Calculated properties

Q: What does harmonic transition-state theory on RPBE//rev-vdW-DF2 give for the formation of Mo(NH)Br3* and Br* from Mo(NH)Br4* on the Mo/N-terminated β-Mo2N(001) slab?
A: The log₁₀ of the forward rate constant kf (s⁻¹) at 200 °C is 10.1, the log₁₀ of the forward rate constant kf (s⁻¹) at 300 °C is 10.6 and the log₁₀ of the forward rate constant kf (s⁻¹) at 400 °C is 10.9.

Q: What does transition-state theory on ωB97M-V//r²SCAN+rVV10 give for the etch step (*Ge)2(*SiH)GeF + HF(g) + H2O(g) → (*Ge)2GeF2 + *SiH2 + H2O(g) (HF breaking the Ge-Si dimer bond, with H2O as the proton's relay) on Si0.5Ge0.5(100)(2×1) with one H per dimer atom (surface unit cell of 1.22 nm²) (remark: r2SCAN+rVV10 missed its lab check on barriers; one random arrangement of the alloy)?
A: The log10 of the unimolecular rate constant in s⁻¹ at 25 °C, adsorbed state to transition state is -14.9, the log10 of the unimolecular rate constant in s⁻¹ at 250 °C, adsorbed state to transition state is -3.5 and the log10 of the unimolecular rate constant in s⁻¹ at 600 °C, adsorbed state to transition state is 2.6.